Calculated properties

Calculations on Ta3Nb2C5 (C2/m) (+1.2% biaxial strain in the (001) plane) with GGA-PBE yield a longest C bond length in the first coordination shell of 2.284 Å and an out-of-plane strain normal to (001) of -0.624 %. With GGA-PBEsol, we obtain for monoclinic ordered Ge0.5Si4.5C (Pm) (+2% uniaxial strain along [100]) a longest C bond length in the first coordination shell of 2.049 Å and an avg. transverse strain ε_T of -0.622 %. Calculations on orthorhombic Ge2CO6 (C222) (at 5 GPa) with GGA-PBE yield a longest C bond length in the first coordination shell of 1.381 Å and a ΔV/V_0 of -4.235 %. Calculations on Si4C (C2/m) (at 6 GPa) with GGA-PBEsol yield a longest C bond length in the first coordination shell of 1.932 Å and a ΔV/V_0 of -5.040 %. Calculations on orthorhombic BC2N (P222_1) (at 2 GPa) with GGA-PBE yield a longest C bond length in the first coordination shell of 1.575 Å and a ΔV/V_0 of -0.527 %. Calculations on HfTa2NbC4 (Cm) (-0.75% biaxial strain in the (001) plane) with r²SCAN yield a longest C bond length in the first coordination shell of 2.280 Å and an out-of-plane strain normal to (001) of 0.397 %. Calculations on orthorhombic Zr2TiVC4 (Pmmm) (+3% uniaxial strain along [100]) with GGA-PBE yield a longest C bond length in the first coordination shell of 2.314 Å and an avg. transverse strain ε_T of -0.610 %. Calculations on monoclinic TiTaC2 (C2/m) (+1.5% uniaxial strain along [001]) with r²SCAN yield a longest C bond length in the first coordination shell of 2.259 Å and an avg. transverse strain ε_T of -0.300 %. With GGA-PBEsol, we obtain for monoclinic SnCO4 (Cc) (+2% biaxial strain in the (001) plane) a longest C bond length in the first coordination shell of 1.445 Å and an out-of-plane strain normal to (001) of -0.891 %. Calculations on orthorhombic Si2CSn (Pmm2) (at 9 GPa) with GGA-PBE yield a longest C bond length in the first coordination shell of 1.877 Å and a ΔV/V_0 of -7.596 %. With GGA-PBEsol, we obtain for GeV3C3Sn (Pmm2) (at 4 GPa) a longest C bond length in the first coordination shell of 2.123 Å and a ΔV/V_0 of -2.694 %. Calculations on monoclinic Sn3Si4C5Ge2 (Cm) (-2.4% biaxial strain in the (001) plane) with GGA-PBEsol yield a longest C bond length in the first coordination shell of 2.363 Å and an out-of-plane strain normal to (001) of 1.456 %. With GGA-PBEsol, we obtain for monoclinic ordered Sn0.5Si4.5C (Cm) (-3% uniaxial strain along [010]) a longest C bond length in the first coordination shell of 2.178 Å and an avg. transverse strain ε_T of 0.717 %. Calculations on monoclinic ordered Ta0.5Nb0.5C (Cm) (+1% uniaxial strain along [001]) with GGA-PBEsol yield a longest C bond length in the first coordination shell of 2.247 Å and an avg. transverse strain ε_T of -0.252 %. With r²SCAN, we obtain for GeC3O8 (C2) (+2% uniaxial strain along [100]) a longest C bond length in the first coordination shell of 1.472 Å and an avg. transverse strain ε_T of -0.480 %. Calculations on orthorhombic W2C (-1.6% biaxial strain in the (001) plane) with GGA-PBE yield a longest C bond length in the first coordination shell of 2.122 Å and an out-of-plane strain normal to (001) of 1.386 %. Calculations on orthorhombic CrW2CN2 (Amm2) with GGA-PBEsol yield a longest C bond length in the first coordination shell of 2.161 Å. Calculations on monoclinic Si2GeC (Cm) (-1% uniaxial strain along [010]) with GGA-PBEsol yield a longest C bond length in the first coordination shell of 2.019 Å and an avg. transverse strain ε_T of 0.316 %. With GGA-PBE, we obtain for GeTiCSn (Pmm2) (+0.5% biaxial strain in the (001) plane) a longest C bond length in the first coordination shell of 2.172 Å and an out-of-plane strain normal to (001) of -0.459 %. Calculations on monoclinic Hf2TiC3 (P2/m) (-1.2% biaxial strain in the (001) plane) with GGA-PBEsol yield a longest C bond length in the first coordination shell of 2.290 Å and an out-of-plane strain normal to (001) of 0.704 %. With GGA-PBE, we obtain for BC2P (P2221) a longest C bond length in the first coordination shell of 1.839 Å. Calculations on Pb4C3Ge (Amm2) (-2% biaxial strain in the (010) plane) with r²SCAN yield a longest C bond length in the first coordination shell of 2.477 Å and an out-of-plane strain normal to (010) of 1.579 %. Calculations on orthorhombic WC (Cmcm) with GGA-PBEsol yield a longest C bond length in the first coordination shell of 2.172 Å. Calculations on Ag2ZnC4N4S4 (C2/c) (+0.75% uniaxial strain along [100]) with GGA-PBEsol yield a longest C bond length in the first coordination shell of 1.178 Å and an avg. transverse strain ε_T of -0.354 %. With r²SCAN, we obtain for orthorhombic ordered W0.25Mo0.75C (Pmm2) (+0.8% biaxial strain in the (001) plane) a longest C bond length in the first coordination shell of 2.215 Å and an out-of-plane strain normal to (001) of -0.479 %. With GGA-PBEsol, we obtain for monoclinic CSi7 (Cm) (-0.75% biaxial strain in the (001) plane) a longest C bond length in the first coordination shell of 2.070 Å and an out-of-plane strain normal to (001) of 0.532 %. With rVV10, we obtain for orthorhombic C (Fmmm) a longest C bond length in the first coordination shell of 1.426 Å. Calculations on Ta3WVC5 (Imm2) (+2% biaxial strain in the (001) plane) with GGA-PBEsol yield a longest C bond length in the first coordination shell of 2.230 Å and an out-of-plane strain normal to (001) of -1.348 %. Calculations on orthorhombic Hf2Ti3SiCN3 (Imm2) with GGA-PBEsol yield a longest C bond length in the first coordination shell of 2.262 Å. With r²SCAN, we obtain for monoclinic Ti2ZrMoC4 (C2/m) (+1.5% biaxial strain in the (001) plane) a longest C bond length in the first coordination shell of 2.295 Å and an out-of-plane strain normal to (001) of -0.762 %. With GGA-PBE, we obtain for orthorhombic Hf2Ti2CN3 (Pmm2) (+1.5% biaxial strain in the (010) plane) a longest C bond length in the first coordination shell of 2.283 Å and an out-of-plane strain normal to (010) of -0.710 %. Calculations on monoclinic Si2CO6 (C2) (at 4 GPa) with DFT-LDA yield a longest C bond length in the first coordination shell of 1.379 Å and a ΔV/V_0 of -4.300 %.